Calculated properties

| Crystal | System | Functional | Remark | Result |
|---|---|---|---|---|
| amorphous SiO2 with 4.1 OH per 100 Å² of surface | tris(cyclopentadienyl)lanthanum adsorbed on a full inhibitor layer of (dimethylamino)trimethylsilane (bound by SiMe3(NMe2) + H* → SiC3H9* + C2H7N; 2.8 per nm²), 1.45 nm² supercell | HSE06-D3(BJ)//r²SCAN+rVV10 | not checked against measurements; one patch of a glass that a learned potential made; the slab has a lower form | molecular adsorption energy (negative if bound) -0.94 eV |
| amorphous HfO2 with 6.7 OH per 100 Å² of surface | reaction O-[C3H9Si]* + InCp → O-In* + [C3H9Si]C5H5 (InCp = (cyclopentadienyl)indium) at a full inhibitor layer of (dimethylamino)trimethylsilane (bound by SiMe3(NMe2) + H* → SiC3H9* + C2H7N; 2.5 per nm²), less one molecule per cell,, 1.19 nm² supercell | r²SCAN+rVV10 | not checked against measurements; one patch of a glass that a learned potential made | transition-state energy (relative to the separated reactants) 1.94 eV; activation barrier (from the adsorbed state) 2.68 eV; reaction energy (from the separated reactants to the adsorbed products) 0.94 eV; reaction energy (from the separated reactants to the separated products) 1.54 eV |
| clean (100) surface of TiN | full inhibitor layer of CF3C2H4SH (bound by CF3C2H4SH → C3H4SF3* + ½ H2), 1.78 nm² supercell, coverage of 5.6 molecules/nm² | r²SCAN+rVV10 | this method missed its lab check on layers' densities and losses; its electronic state is in doubt; the full layer is bonded otherwise than a lone molecule | mean reaction energy per molecule -1.41 eV |
| clean (110) surface of RuO2 | HfCl4 adsorbed, 1.18 nm² supercell | transition-state theory on rev-vdW-DF2//r²SCAN+rVV10 | this method missed its lab check on desorption; its electronic state is in doubt; r2SCAN+rVV10's magnetism here may be an artefact | Arrhenius activation energy of molecular desorption (250 °C) 2.96 eV; log10 of the rate constant of molecular desorption in s⁻¹ (150 °C) -17.5; log10 of the rate constant of molecular desorption in s⁻¹ (250 °C) -10.7; log10 of the rate constant of molecular desorption in s⁻¹ (350 °C) -6.2; log10 of the rate constant of molecular desorption in s⁻¹ (450 °C) -2.9 |
| amorphous WO3 with 4.1 OH per nm² (a model of tungsten's native oxide) | tetrakis(dimethylamido)hafnium adsorbed on a full inhibitor layer of 3-hexyne (bound by hexyne + H* → C6H11*; 2.7 per nm²), 1.46 nm² cell, gas at 10 Pa | transition-state theory on optB88-vdW//r²SCAN+rVV10 | not checked against measurements; a structure isn't fully relaxed; one patch of a glass that a learned potential made; with estimated vibrations | log10 of the equilibrium fractional coverage by the intact molecule, ignoring reactions (250 °C) -6.9 |
| amorphous Si3N4 surface with 4.3 F atoms and 4.3 NH groups per nm² | reaction N-H* + RuCp2 → N-Ru(C5H5)* + CpH (RuCp2 = bis(cyclopentadienyl)ruthenium), at a gas pressure of 10 Pa, in a 1.16 nm² simulation cell | transition-state theory on rev-vdW-DF2//r²SCAN+rVV10 | this method missed its lab check on sticking probabilities; a higher saddle may lie on the way; its edge-sharing tetrahedra may be unusually reactive; one patch of a glass that a learned potential made; the product can fall back, so it assumes a further step that takes 1 s; the slab has a lower form | log10 of the net rate per site in s⁻¹, ignoring competing reactions (150 °C) -23.3; log10 of the net rate per site in s⁻¹, ignoring competing reactions (250 °C) -18.0; log10 of the net rate per site in s⁻¹, ignoring competing reactions (350 °C) -14.5; log10 of the net rate per site in s⁻¹, ignoring competing reactions (450 °C) -12.2 |
| amorphous MoO3 with 4.1 OH per nm² (a model of molybdenum's native oxide), carrying the product of O-H* + MoCl5 → O-MoCl4* + HCl (with that O pulled off the surface) | reaction MoOCl4* + H2 → MoHOCl3* + HCl, 1.46 nm² supercell | rev-vdW-DF2//r²SCAN+rVV10 | not checked against measurements; one patch of a glass that a learned potential made; the precursor's own reaction is doubtful | reaction energy (from the separated reactants to the separated products) 0.82 eV |
| bare TaN(100) (cubic, distorted) | reaction RuCpEt(CO)2 → C9H9O2Ru* + H* (by C-H scission, on the surface's metal atoms; RuCpEt(CO)2 = dicarbonyl(cyclopentadienyl)(ethyl)ruthenium), 1.54 nm² supercell | r²SCAN+rVV10 | a structure isn't fully relaxed; the ideal slab's distortion is peculiar to this cell | Bader charge of the reacting Ta atom at the transition state 1.97 e; Bader charge of the reacting C atom at the transition state -0.46 e; Bader charge of the reacting H atom at the transition state -0.18 e |
| clean (111) facet of Pt | reaction [C5H4N]* + Ru(tmm)(CO)3 → [C5H4N]Ru(tmm)(CO)2* + CO (Ru(tmm)(CO)3 = tricarbonyl(trimethylenemethane)ruthenium) at a full inhibitor layer of pyridine (bound by pyridine → C5H4N* + ½ H2; 4.2 per nm²), at a gas pressure of 10 Pa, in a 1.67 nm² simulation cell | transition-state theory on r²SCAN+rVV10 | not checked against measurements; a structure isn't fully relaxed; from a constrained structure, not a true saddle; other bonds change too; the top may be a constrained point on the way into the layer; with estimated vibrations | log10 of the prefactor of the reaction from the adsorbed state in s⁻¹ (250 °C) 11.8; log10 of the rate constant of the reaction from the adsorbed state in s⁻¹ (250 °C) -14.0 |
| clean (0001) facet of Ru | reaction Ru(acac)2(CO)2 → Ru(acac)2(CO)* + CO* (Ru(acac)2(CO)2 = bis(acetylacetonato)dicarbonylruthenium) at a full inhibitor layer of acetylacetone (enol) (bound by Hacac → C5H7O2* + ½ H2; 2.5 per nm²), at a gas pressure of 10 Pa, in a 1.57 nm² simulation cell | transition-state theory on rev-vdW-DF2//r²SCAN+rVV10 | not checked against measurements; a higher saddle may lie on the way; from a constrained structure, not a true saddle; other bonds change too; the product can fall back, so it assumes a further step that takes 1 s; with estimated vibrations | log10 of the net rate per site in s⁻¹, ignoring competing reactions (150 °C) -22.2; log10 of the net rate per site in s⁻¹, ignoring competing reactions (250 °C) -21.0; log10 of the net rate per site in s⁻¹, ignoring competing reactions (350 °C) -20.1 |
| clean (111) facet of Cu | reaction [C8H17O3P]H* + HfCl4 → [C8H17O3P]HfCl3* + HCl at a full inhibitor layer of octylphosphonic acid (bound by OctPO3H2 → PC8H18O3* + ½ H2; 5.4 per nm²), less one molecule per cell,, 1.48 nm² supercell | r²SCAN+rVV10 | the reference layer relaxed to a lower form | Bader charge of the reacting O atom at the transition state -1.51 e; Bader charge of the reacting H atom at the transition state 0.41 e; Bader charge of the reacting Hf atom at the transition state 2.57 e; Bader charge of the reacting Cl atom at the transition state -0.41 e |
| bare W(110) | tetrakis(dimethylamido)hafnium adsorbed on a full inhibitor layer of dichlorodimethylsilane (bound by SiMe2Cl2 → SiC2H6* + 2 Cl*; 2.0 per nm²), less one molecule per cell,, 1.48 nm² cell | transition-state theory on r²SCAN+rVV10 | not checked against measurements; with estimated vibrations | Arrhenius activation energy of molecular desorption (250 °C) 0.99 eV; log10 of the prefactor of molecular desorption in s⁻¹ (250 °C) 19.1; log10 of the rate constant of molecular desorption in s⁻¹ (150 °C) 7.3; log10 of the rate constant of molecular desorption in s⁻¹ (250 °C) 9.6; log10 of the rate constant of molecular desorption in s⁻¹ (350 °C) 11.1 |